With time-dependent r2SCAN, we obtain for hexagonal W5IrC4 (P-6m2, hexagonal) a main peak position of the TDDFT energy-loss function of 28.2 eV. With time-dependent r2SCAN, we obtain for tetragonal LiAl5S8 (P-4, tetragonal) a main peak position of the TDDFT energy-loss function of 18.8 eV. Calculations on pyrite-type SnN2 with time-dependent r2SCAN yield a main peak position of the TDDFT energy-loss function of 21.5 eV. Calculations on β-PbO2 with time-dependent r2SCAN yield a main peak position of the TDDFT energy-loss function of 19.2 eV. Calculations on monoclinic Li2Mn2N3 (C2/m, monoclinic) with time-dependent r2SCAN yield a main peak position of the TDDFT energy-loss function of 21.9 eV. Calculations on rhombohedral Os2Ir3 (R-3m, rhombohedral) with time-dependent r2SCAN yield a main peak position of the TDDFT energy-loss function of 33.4 eV. With time-dependent r2SCAN, we obtain for orthorhombic ReIrB2 (Imm2, orthorhombic) a main peak position of the TDDFT energy-loss function of 28.5 eV. Calculations on trigonal Re6RuOs (P-3m1, trigonal) with time-dependent r2SCAN yield a main peak position of the TDDFT energy-loss function of 29.1 eV. With time-dependent r2SCAN, we obtain for WOs2Ir (Cmcm) a main peak position of the TDDFT energy-loss function of 30.1 eV. With time-dependent r2SCAN, we obtain for zinc blende BP (F-43m, cubic) a main peak position of the TDDFT energy-loss function of 22.4 eV. Calculations on trigonal Al3BC (P3m1, trigonal) with time-dependent r2SCAN yield a main peak position of the TDDFT energy-loss function of 18.2 eV. With time-dependent r2SCAN, we obtain for rhombohedral Sr3MgIrO6 (R-3c, rhombohedral) a main peak position of the TDDFT energy-loss function of 32.5 eV. With time-dependent r2SCAN, we obtain for V3P5 (Cm) a main peak position of the TDDFT energy-loss function of 22.2 eV. Calculations on monoclinic Li5Si2B12 (C2, monoclinic) with time-dependent r2SCAN yield a main peak position of the TDDFT energy-loss function of 19.2 eV. With time-dependent r2SCAN, we obtain for tetragonal CaNd3Te4 (I4/mmm, tetragonal) a main peak position of the TDDFT energy-loss function of 15.3 eV. Calculations on orthorhombic LiAlSiS4 (Pnma, orthorhombic) with time-dependent r2SCAN yield a main peak position of the TDDFT energy-loss function of 20.0 eV. With time-dependent r2SCAN, we obtain for Li2ThS3 (C2/m) a main peak position of the TDDFT energy-loss function of 17.6 eV. With time-dependent r2SCAN, we obtain for orthorhombic ReRuOs (Ama2, orthorhombic) a main peak position of the TDDFT energy-loss function of 30.2 eV. With time-dependent r2SCAN, we obtain for Be2Al3BS8 (P-4) a main peak position of the TDDFT energy-loss function of 20.1 eV. Calculations on hexagonal MoRu3Os4 (P-6m2, hexagonal) with time-dependent LDA yield a main peak position of the TDDFT energy-loss function of 30.0 eV. Calculations on W5B4C3 (P-6m2) with time-dependent LDA yield a main peak position of the TDDFT energy-loss function of 27.2 eV. With time-dependent r2SCAN, we obtain for VP2 (C2/m) a main peak position of the TDDFT energy-loss function of 22.0 eV. Calculations on MoTc2C2 (P63/mmc) with time-dependent LDA yield a main peak position of the TDDFT energy-loss function of 28.4 eV. With time-dependent r2SCAN, we obtain for OsTc5N3 (R3m) a main peak position of the TDDFT energy-loss function of 30.6 eV. Calculations on hexagonal Re2OsIr (P-6m2, hexagonal) with time-dependent r2SCAN yield a main peak position of the TDDFT energy-loss function of 30.2 eV. With time-dependent r2SCAN, we obtain for Mo2IrB6 (Cmcm) a main peak position of the TDDFT energy-loss function of 26.0 eV. With time-dependent r2SCAN, we obtain for RaBeSiS4 (I222) a main peak position of the TDDFT energy-loss function of 21.4 eV.